Simulation summary

interstitial O near the interface of amorphous HfO2 on amorphous In3GaZn2O8, 0.5 Å into the amorphous In3GaZn2O8 from interface 2, bonded to 1 Hf + 1 O + 2 Zn at charge 0, bonded to 2 Hf + 1 Zn at charge -2 by r2SCAN (remark: one site in one model; the glass itself may hold the carrier; includes a wider rearrangement of the stack; the defect moves or rebonds away from this site; the same calculation in HSE06 missed its lab check) -> (0/-2) charge transition level above the VBM of amorphous In₃GaZn₂O₈ 0.71 eV
amorphous ZrO₂ on an amorphous Al₂O₃ substrate, O atom (bonded to 1 Al at 1.82 Å and 2 Zr at 2.09 to 2.11 Å; 0.2 Å from the defect's centre; at the interface) at an O vacancy (charge +1; spin moment 1 μB; 0.1 Å into the amorphous Al2O3 from the interface) in a stack by HSE06 ΔSCF (remark: atoms' shifts narrowly missed their lab check; one small model of the interface; the mean of any spin-split line; atoms move off their sites; the defect has rebonded away from its first site) -> O 1s BE shift vs. the same atom without the defect 1.31 eV
HfAl₂O₅ glass, one Ar atom, at one cell's bottleneck, in a ring of 4 Al, 1 Hf and 5 O atoms, centred 1.89 Å from the nearest atom of the undisturbed glass, closest contact Ar to Al 2.35 Å by r2SCAN+rVV10 (remark: not checked against measurements; a learned potential made the glass; bonds of the glass change; one of the path's saddles is unconfirmed, so the barrier may be too low) -> percolation barrier for permeation through the glass, measured from the free gas 4.91 eV, activation energy for diffusion, from the most stable site to the top of the easiest path through the glass 3.84 eV, ΔE_ZPE for the barrier to permeation 0.04 eV
(2×1) Ge(100) with one bromine atom chemisorbed on each atom of the surface dimers, etch step (*Ge)2(*GeBr)GeBr + H2O(g) → (*Ge)2GeBr(OH) + *GeHBr (H2O breaking the Ge-Ge dimer bond), 1.28 nm² cell by transition-state theory on rev-vdW-DF2//r2SCAN+rVV10 (remark: r2SCAN+rVV10 missed its lab check on barriers) -> log10 reaction rate (s⁻¹ per free site, from gas, 1 Torr, 25 °C) -16.5, log10 reaction rate (s⁻¹ per free site, from gas, 1 Torr, 250 °C) -8.6, log10 reaction rate (s⁻¹ per free site, from gas, 1 Torr, 600 °C) -4.2, common logarithm of the rate coefficient in s⁻¹ for crossing the barrier from the adsorbed state at 25 °C -13.2, common logarithm of the rate coefficient in s⁻¹ for crossing the barrier from the adsorbed state at 250 °C -2.4, common logarithm of the rate coefficient in s⁻¹ for crossing the barrier from the adsorbed state at 600 °C 3.4
amorphous HfO₂ on an amorphous InGaZnO₄ substrate, O atom (bonded to 1 Ga at 1.84 Å and 2 In at 2.12 to 2.17 Å; 5.5 Å from the defect's centre; 3.4 Å into the amorphous InGaZnO4 from the other interface) at an O vacancy (charge 0; 6.5 Å into the amorphous InGaZnO4 from the interface) in a stack by HSE06 ΔSCF (remark: atoms' shifts narrowly missed their lab check; one small model of the interface) -> O 1s BE shift vs. the same atom without the defect -0.09 eV
NiCl₂(ad) + Al(N(CH₃)₂)3(ad) → NiCl(ad) + Al(N(CH₃)₂)3Cl(ad) on Ni₂Al₃(101̄1) (Al-terminated) by RPBE//rev-vdW-DF2 -> E_act vs. separately adsorbed reactants 1.43 eV
IGZO (P2/m), nearest-neighbor Mg_Zn–N_O pair, with its cations ordered, on the O site with 2 Ga + 2 Zn neighbours at a mean 1.99 Å, net spin 2 μB at charge +3 and 1 μB at charge +2, in a metastable form at charge +3 by DD-r2SCAN + one-dimensional multiphonon theory with HSE06 coupling (remark: one charge is never the lowest (negative U); the pair isn't bound at some charges; the repulsion is overstated; such values missed their lab check badly, and real capture can be far faster) -> direct nonradiative multiphonon hole capture cross section at room temperature, initial charge state +2 8.4e-23 cm²
α-cristobalite SiO2(101) with 4.9 single silanols per nm², reaction O-Mg(EtCp)* + O3 → O-Mg(EtCpO3)* (oxidant's insertion; following O-H* + Mg(EtCp)2 → O-Mg(EtCp)* + EtCpH; the grafted Mg is bonded to one O and one OH of the surface), 1.63 nm² cell by RPBE//r2SCAN+rVV10 (remark: not checked against measurements; one determinant describes ozone poorly) -> forward reaction barrier from the adsorbed state 0.74 eV, transition state energy with respect to the isolated reactants 0.68 eV, reverse activation energy 1.01 eV
the reaction H2O2* → 2 OH* on Mo(110) precovered with 4.5 N(CH3)2 per nm², 1.12 nm² cell by harmonic transition-state theory on optB88-vdW//rev-vdW-DF2 (remark: the same calculation in rev-vdW-DF2 missed its lab check on clean surfaces' barriers; the layer rearranges into a higher form than its reference, and a lower one may exist; only an estimate, as no saddle converged) -> log10 kf(200 °C) in s⁻¹ 13.0, log10 kf(300 °C) in s⁻¹ 13.1, log10 kf(400 °C) in s⁻¹ 13.1, log10 of the site-normalized backward rate constant in s⁻¹ at unit coverages, 300 °C -30.3
HfSSe/HfSe₂ van der Waals bilayer sliding from AbC AcB to AbC BaC stacking, upper HfSSe layer with S facing HfSe₂, Se facing vacuum and Hf in between, sites lettered from the bottom, anions in capitals, strained to a common lattice by rev-vdW-DF2 (remark: not checked against measurements; sensitive to the choice of valence shells) -> interlayer binding energy per unit area for the AbC BaC stacking 18.01 meV Å⁻², sliding barrier per cell (AbC BaC start) 12.93 meV per unit cell, area-normalized sliding barrier from AbC BaC stacking 1.089 meV Å⁻², sliding barrier per cell (AbC AcB start) 11.60 meV per unit cell, peak interlayer shear stress out of AbC BaC stacking 249 MPa
layered hexagonal (held flat) AlN with Mg on 16.7% of the cation sites and Ti on 16.7% of the cation sites, clamped to the wurtzite phase's (0001) plane at -2% biaxial strain, one quasi-random Al32Mg8Ti8N48 cell by PBEsol (remark: the same calculation in HSE06 missed its lab check) -> calculated Eg (counting any defect levels) 0.44 eV
copper (Fm3̄m), magnesium as a solute on the (111) face, unreconstructed, with the B step (close-packed, with a triangular microfacet), on the vicinal (332) surface with terraces 11.7 Å wide, one Mg per 7.6 Å of step, with Mg in place of a top-layer Cu atom at the step's foot by PBEsol (remark: converged only to about 0.04 eV) -> work-function shift Δφ with respect to the clean surface 0.06 eV